r2SCAN run on NaHgP (P4/nmm, No. 129) finished: E_form = -0.16 eV per atom
PET-OMat-S (machine-learned potential) run on NaLuS₂ (R-3m, No. 166) finished: E_form = -1.86 eV per atom
PBE+D3(BJ) run on Cu₂ClI (P4mm, No. 99) finished: E_form = -0.31 eV per atom
PBE+D3 run on In4N3As (P3m1) (remark: doubtful: it includes the strain energy of another functional's geometry) finished: E_form = 0.11 eV per atom
PBEsol run on MnFe2Co2 (Fmmm) (remark: doubtful: it includes the strain energy of another functional's geometry) finished: E_form = 0.08 eV per atom
r2SCAN run on Re2S3Se (P3m1) (remark: doubtful: it includes the strain energy of another functional's geometry) finished: E_form = -0.29 eV per atom
RPBE run on TiWNiCu (P4mm, No. 99) finished: E_form = 0.04 eV per atom
PBEsol run on ScGe₂SbS₅ (P3m1, No. 156) (remark: doubtful: it includes the strain energy of another functional's geometry) finished: E_form = -0.73 eV per atom
rev-vdW-DF2 run on Zn₂GeSe₃ (P3m1, No. 156) finished: E_form = -0.42 eV per atom
PBE run on TaMoN₂ (Pmm2, No. 25) finished: E_form = -0.73 eV per atom
PET-OMat-S (machine-learned potential) run on BaNiSTe (Pmm2, No. 25) finished: E_form = -0.97 eV per atom
LDA run on SbAlPAs (P3m1) finished: E_form = -0.05 eV per atom